Calculated properties

Q: What does PBEsol+D3(BJ) give for Ba4Si3GeN8 in No. 81?
A: The hole effective mass (harmonic mean over directions) is 0.843 m_e.

Task: estimate the r²SCAN+SOC result for parkerite-type Rh3Bi2Se2.
Answer: DOS near EF (about ±0.4 eV) 0.514 states/eV per atom

Q: What does HSE06 hybrid DFT give for Bi replacing Te (Bi_Te) (site 2 of 3) in ordered ZnSe0.5Te0.5 in No. 8 (on 1 of 9 sublattice sites) (remark: doubtful: it includes the strain energy of another functional's geometry)?
A: The substitutional energy is 2.43 eV.

Q: What does DD-RSH-CAM give for w-boron nitride?
A: The calculated largest eigenvalue gap in the neighborhood of the Fermi level is 7.605 eV and the calculated energy separation between the highest filled and lowest empty states is 7.605 eV.
When BN (hexagonal, P63/mmc) is measured, the band gap is 6.0 eV (direct).

Task: estimate the HSE06 hybrid DFT result for YScTi2V2Ir4 in C222.
Answer: calculated bandgap 0.00 eV

Q: What does HISS give for the (001) surface of SnGe2 in I41/amd (13.5 Å film, hydrogen-capped) (remark: doubtful: this k-mesh is coarse for a metal)?
A: The CBM depth below vacuum is 3.83 eV.

Task: estimate the HSE06 hybrid DFT result for the (100) surface of beryllium cadmium telluride BeCd4Te5 in No. 44 (8.9-Å-thick slab).
Answer: avg. NN distance rNN 2.641 angstrom, slab thickness between the outermost nuclei 7.499 angstrom and minimum interatomic distance 2.381 angstrom

Task: estimate the MACE-MPA-0 (machine-learned potential) result for intermetallic Fe3Pt6MnNi2 in No. 12 (remark: not the ground state).
Answer: formation energy from the elements -0.23 eV atom⁻¹